DFT results

Calculations on an O atom (bonded to 2 Ga and 2 Zn; 2.43 Å from the defect) at interstitial H (charge -1; as H on metal; nearest metals Zn at 1.7 Å, Ga at 1.8 Å, Zn at 2.7 Å, Ga at 2.9 Å and Zn at 3.0 Å) in amorphous-phase InGaZnO4 with DFT (r2SCAN) (remark: not checked against measurements; a learned potential made the glass; usually not the lowest form at this charge; without the cell's charged background, about 0.2 eV higher per unit of positive charge; with the core hole its sign may differ) yield an O 1s BE shift (initial state only) vs. mean O BE of the defect-free film of -0.13 eV and an O 1s binding energy shift in the initial-state approximation, relative to the same atom without the defect of -0.38 eV.